Computed values

non-crystalline In-Ga oxide of metal composition In:Ga = 1:2, O atom (bonded to 3 Ga; 2.89 Å from the defect) at an O vacancy (charge +2; the missing O was bonded to 3 Ga; nearest metals Ga at 2.1 Å, Ga at 2.4 Å, Ga at 2.5 Å, In at 3.2 Å and Ga at 3.3 Å) by LAK on r2SCAN geometries (remark: such values missed their lab check; a learned potential made the glass) -> ¹⁷O C_Q 5.72 MHz
4H-SiC (P6$_3$mc), F interstitial complexed with a substitutional B impurity at the C site (F$_{\mathrm{i}}$–B$_{\mathrm{C}}$), 4H polytype, charge +2, Cs symmetry, local vibrational mode: the highest of 2, mainly a stretch of F-B by r²SCAN -> fraction of the mode's kinetic energy localized on the defect's B atom 0.65, fraction of the mode's kinetic energy localized on the defect's F atom 0.25, mode KE fraction on one Si (1.90 Å from defect B) 0.02, tilt of the defect B atom's oscillation direction away from the c-axis 58 °
monoclinic HfO2 (P21/c), Tc on Hf's site, charge 0, spin 3/2, about C1 symmetry, nucleus: O with 3 Hf at 2.07 to 2.13 Å, 2.71 Å from the atom with the most spin by HSE -> p-orbital spin population in the atom's PAW sphere 0.026 electrons
Ta (Im$\bar{3}$m), random substitution of tantalum by molybdenum, concentration of 3.0 per 100 host sites by r2SCAN on PBEsol geometries -> N(E$_F$) 1.2 states/(eV atom)
amorphous SiO$_2$ with 4.1 F/nm², ligand transfer F* + B(CH3)3 → CH3* + BF(CH3)2, which hands CH3 to a top Si atom (originally bonded to 3 O and 1 F), 1.45 nm² surface cell by transition-state theory on r2SCAN+rVV10 (remark: this method missed its lab check on barriers; one patch of a glass that a learned potential made; the surface is metastable, as it has a lower form) -> base-10 logarithm of the forward rate per unoccupied site in s⁻¹, from the gas at 1 Torr, 150 °C -19.1, base-10 logarithm of the forward rate per unoccupied site in s⁻¹, from the gas at 1 Torr, 250 °C -15.5, base-10 logarithm of the forward rate per unoccupied site in s⁻¹, from the gas at 1 Torr, 350 °C -13.0, log10 k$_{ads}$→TS (s⁻¹) at 150 °C, adsorbed state as reactant -12.2, log10 k$_{ads}$→TS (s⁻¹) at 250 °C, adsorbed state as reactant -7.7, log10 k$_{ads}$→TS (s⁻¹) at 350 °C, adsorbed state as reactant -4.6
Si$_2$N$_2$O (Cmc2$_1$), substitutional P impurity at the Si site complexed with a substitutional C impurity at the N site (P$_{\mathrm{Si}}$–C$_{\mathrm{N}}$), charge -1, spin 1/2, about C1 symmetry, nucleus: Si with 1 O at 1.63 Å and 3 N at 1.73 to 1.75 Å, 2.99 Å from the atom with the most spin by r2SCAN on HSE06 geometries (remark: this charge is never the stable one; the isotropic part lacks core polarization) -> ²⁹Si isotropic hyperfine coupling constant 6.42 MHz, ²⁹Si anisotropic HFCC A$_{aniso}$ (A∥ = A$_{iso}$ + 2A_aniso) -1.17 MHz
amorphous oxide with a metal composition of In:Ga:Zn = 5:1:6, O atom (bonded to 1 Ga and 2 Zn at 1.80 to 1.96 Å), defect-free, melt-quenched sample 7 by HSE06 on r2SCAN geometries (remark: such values missed their lab check; a learned potential made the glass) -> ¹⁷O C_Q 2.69 MHz
Al–F bond scission on Al-terminated Ni$_2$Al$_3$(10$\bar{1}$1) (*Al(N(CH$_3$)$_2$)F$_2$ → *Al(N(CH$_3$)$_2$)F + *F) by RPBE//rev-vdW-DF2 (remark: this method puts whole depositions too far uphill) -> energy of reaction with all species adsorbed separately 0.28 eV
dissociation of adsorbed CH$_3$CH$_2$I into adsorbed CH$_2$CH$_2$I and H on Cl-precovered Ir(111) (7.8 Cl atoms per nm²), surface cell area 1.03 nm² by rev-vdW-DF2 (remark: this method missed its lab check on clean surfaces' barriers; the barrier may be too high, as the path starts above the reactants' lowest state; the layer rearranges into a higher form than its reference, and a lower one may exist; the search may have missed a lower arrangement of the layer) -> E$_a$ from the adsorbed reactant 1.27 eV, reverse E$_a$ relative to isolated adsorbed products 0.26 eV, apparent activation energy relative to the gas-phase reactant 0.80 eV, ΔE$_a$,app (covered − clean), with gas-phase reference states 1.76 eV
isolated H atom on free-standing graphene containing a 21.8° tilt GB composed of five- and seven-membered rings by rev-vdW-DF2 on r2SCAN+rVV10 geometries (remark: r2SCAN+rVV10 missed the one such barrier measured; bonds of the sheet break open; the atom probably desorbs more easily than it passes; partly strain, at r2SCAN+rVV10's lattice constant) -> barrier height for translocation through the sheet starting from where it lands 3.04 eV
dimerized Si(100)-(2×1) with one terminal Si-Cl bond per dimer atom, etch step Cl2(g) → Cl (held as an anion, near the surface but with no covalent bond to it) + Cl (on the site's own Si and its neighbour Si), with the surface's Si-Si parted (the first reaction of Cl2 near the Si-Ge back bond of (*Ge)(*Si)(*SiCl)SiCl; Ge in place of one of the site's Si neighbours), 1.18 nm² surface cell by RPBE//r2SCAN+rVV10 (remark: r2SCAN+rVV10 missed its lab check on barriers; another bond may react more easily) -> activation energy from the adsorbed state 1.17 eV, transition state energy E$_{TS}$ referenced to the free reactants 1.29 eV, E$_a$,rev 0.46 eV, effective barrier (largest energy rise from an earlier to a later state along the pathway) 1.29 eV
aqueous cleavage of the Si-Si bond of Si(NH2)3-SiH3 (a cluster model of silicon-rich nitride) by F⁻, plus 3 explicit H2O, etchant conc. 1 M, proceeding associatively by PBE0-D3(BJ)/SMD//B3LYP-D4 (remark: this method missed its lab check) -> free energy of the pre-reaction complex with respect to the isolated reactants at 25 °C 28.1 kJ/mol, ΔG of TS1 for Si-F bond formation at 25 °C with respect to the separate reactants 61.3 kJ/mol, Gibbs free energy at 25 °C of adduct intermediate Int1 referenced to the infinitely separated reactants 45.6 kJ/mol, Gibbs free energy of TS2 (Si–Si bond cleavage) relative to the separated reactants at 25 °C 57.5 kJ/mol, relative Gibbs energy ΔG of INT2 (bond cleaved, incoming group bound to the central atom, 25 °C, separated reactants as zero) 32.8 kJ/mol, G$_{rel}$ of the 3rd TS (H transfer, T = 25 °C, zero at separated reactants) 54.6 kJ/mol